With MACE-MPA-0 (machine-learned potential), we obtain for P incorporated on the N sublattice (site 2 of 6) in Al4GaN6Sc (space group P3m1, No. 156) (1 out of 24) a substitution energy of 3.63 eV.
Calculations on Al substituting for Cu in Ba2CuZnO4 (space group P4/mmm) (1 in 4) with r2SCAN+SOC yield a substitution energy of -4.37 eV.
Calculations on Co incorporated on the Cu sublattice in CuNaS3Zr (space group Cmcm, No. 63) (1 out of 6) with DFT-r2SCAN yield a substitution energy of 0.19 eV.
Calculations on Ga substituting for C (site 1 of 3) in Cu2C3S3 (space group P-1) (1 in 12) with DFT-HSE06 (remark: doubtful: it includes the strain energy of another functional's geometry) yield a substitution energy of 1.57 eV.
With DFT-PBEsol, we obtain for N incorporated on the C sublattice in AuC2Hf4S (space group P-6m2, No. 187) (1 out of 8) a substitution energy of -1.56 eV.
With DFT-PBEsol, we obtain for Cd incorporated on the Ga sublattice (site 1 of 2) in Al3As8Ga2In3 (space group Cm, No. 8) (1 out of 6) a substitution energy of 0.91 eV.
Calculations on Zr substituting for Ag in hcp Ag (space group P63/mmc) (1 in 36) with DFT-HSE06 (remark: doubtful: it includes the strain energy of another functional's geometry) yield a substitution energy of 0.57 eV.
With DFT-r2SCAN, we obtain for Rh substituting for Co in TaCo3 (space group P63/mmc) (1 in 18) a substitution energy of -0.49 eV.
With DFT-r2SCAN, we obtain for As incorporated on the Sb sublattice in BiLaSbY (space group R3m, No. 160) (1 out of 7) a substitution energy of -0.51 eV.
With DFT-HSE06, we obtain for Li substituting for Pd (5-fold site) in Ca2Pd3AgSb4 (space group C222) (1 in 9) a substitution energy of 0.61 eV.
Calculations on Sb incorporated on the Te sublattice (site 2 of 2) in BaSrTe2 (space group R3m, No. 160) (1 out of 14) with r2SCAN+D4 (remark: doubtful: it includes the strain energy of another functional's geometry) yield a substitution energy of 2.74 eV.
With N12, we obtain for Ba substituting for Sr (3-fold site) in Sr5Pd2In (space group Fmmm) (1 in 20) (remark: doubtful: it includes the strain energy of another functional's geometry) a substitution energy of 0.07 eV.
Calculations on Pb substituting for Co (12-fold site) in Co2Al5 (space group P63/mmc) (1 in 8) with DFT (LDA) (remark: doubtful: it includes the strain energy of another functional's geometry) yield a substitution energy of 5.09 eV.
Calculations on Mg incorporated on the Ga sublattice (site 3 of 4) in AsGa4InP4 (space group Imm2, No. 44) (1 out of 12) with DFT-HSE06 (remark: doubtful: it includes the strain energy of another functional's geometry) yield a substitution energy of 0.83 eV.
With MACE-MPA-0 (machine-learned potential), we obtain for Rh incorporated on the Ge sublattice in rhombohedral GeTe (1 out of 16) a substitution energy of 0.32 eV.
Calculations on Au incorporated on the Rh sublattice in IrPtRh2 (space group P4/mmm, No. 123) (1 out of 16) with r2SCAN-L (remark: doubtful: it includes the strain energy of another functional's geometry) yield a substitution energy of 0.93 eV.
Calculations on Cl substituting for Te (next to 1 As and 2 Sb) in SbAsTe3 (space group Pnma) (1 in 24) with SevenNet-0+D3(BJ) (machine-learned potential) yield a substitution energy of -0.93 eV.
With DFT-PBEsol, we obtain for Cl incorporated on the Se sublattice (next to 2 Cd and 2 Hg) in Cd2HgSe2Te (space group Cm, No. 8) (1 out of 12) a substitution energy of -0.06 eV.
Calculations on vanadium incorporated on the Si sublattice (site 5 of 5) in 15R-CSi (1 out of 35) with DFT-HSE06 (remark: doubtful: it includes the strain energy of another functional's geometry) yield a substitution energy of 1.84 eV.
With AM05, we obtain for Mg incorporated on the Bi sublattice (site 2 of 4) in Bi9La2Sr (space group P4/mmm, No. 123) (1 out of 18) (remark: doubtful: it includes the strain energy of another functional's geometry) a substitution energy of 0.05 eV.
Calculations on Se substituting for I (next to 1 Li and 2 Sc) in LiScI4 (space group C2/m) (1 in 24) with r2SCAN+D3(BJ) yield a substitution energy of 1.75 eV.
Calculations on Li incorporated on the Zn sublattice in BMg2N3Zn (space group P6_3/mmc, No. 194) (1 out of 6) with DFT-r2SCAN yield a substitution energy of 0.43 eV.
With SevenNet-l3i5 (machine-learned potential), we obtain for F incorporated on the O sublattice in O2RbYb (space group R-3m, No. 166) (1 out of 14) a substitution energy of -3.74 eV.
With DFT-r2SCAN, we obtain for Cd incorporated on the Al sublattice in Al3Au7 (space group P6_3mc, No. 186) (1 out of 12) a substitution energy of 0.67 eV.
Calculations on Sc incorporated on the Ru sublattice in L12 NbRu3 (1 out of 24) with PET-OMAD-S (machine-learned potential) yield a substitution energy of -0.07 eV.
Calculations on Pd substituting for Au (site 1 of 3) in PtAu3 (space group Pmm2) (1 in 24) with DFT-HSE06 yield a substitution energy of -0.34 eV.
With MS-PBEl, we obtain for Mo incorporated on the Ti sublattice (site 1 of 3) in SiTi5 (space group Cmmm, No. 65) (1 out of 30) (remark: doubtful: it includes the strain energy of another functional's geometry) a substitution energy of 0.23 eV.
Calculations on Li incorporated on the Na sublattice (site 1 of 2) in MnNa2O4Si (space group Pc, No. 7) (1 out of 8) with DFT-r2SCAN yield a substitution energy of -0.30 eV.
With DFT-PBEsol, we obtain for S incorporated on the O sublattice (site 2 of 2) in 6H-BaO3Ru (space group P6_3/mmc, No. 194) (1 out of 18) a substitution energy of 2.93 eV.
Calculations on Co incorporated on the Mg sublattice in AlB2-type B2Mg (space group P6/mmm, No. 191) (1 out of 8) with MACE-MPA-0 (machine-learned potential) yield a substitution energy of 0.30 eV.
Calculations on S substituting for Se (site 1 of 2) in YCu2BiO2Se2 (space group P4mm) (1 in 8) with r2SCAN+D3(BJ) yield a substitution energy of -0.31 eV.
Calculations on Si incorporated on the Ge sublattice in GeHf2O8Ti (space group Cmmm, No. 65) (1 out of 4) with DFT-HSE06 (remark: doubtful: it includes the strain energy of another functional's geometry) yield a substitution energy of -2.53 eV.